First-principles data

DD-r²SCAN gives a substitutional Hg impurity at the Al site (Hg_Al) in α-aluminum oxide [R-3c] (μ_tot(q = +1) = 2 μB, μ_tot(q = 0) = 1 μB) (remark: such values missed their lab check) an emission width at 0 K (electron capture at charge +1) of 0.64 eV and an emission width at 0 K (hole capture at charge 0) of 0.59 eV.

DD-r²SCAN gives the Sr-vacancy pair (Sr_Hf–V_O) in m-hafnia (3-coordinate O site, mean O–Hf bond length 2.08 Å, spin-only moments 1 μB (charge -1) and 0 μB (charge -2)) (remark: the host also self-traps holes; such values missed their lab check) an emission width at 0 K (hole capture at charge -2) of 0.49 eV.

HSE06 gives Zn on Al's site next to a vacancy of N in wurtzite AlN [P63mc] (net spin 0 μB at charge 0 and 1 μB at charge -1) (remark: such values missed their lab check) an emission width at 0 K (hole capture at charge -1) of 0.53 eV.

DD-r²SCAN gives Sn on Si's site next to Te on Si's site in diamond cubic Si [Fd-3m] (net spin 0 μB at charge +2 and 1 μB at charge +1) (remark: such values missed their lab check) an emission width at 0 K (electron capture at charge +2) of 0.05 eV and an emission width at 0 K (hole capture at charge +1) of 0.07 eV.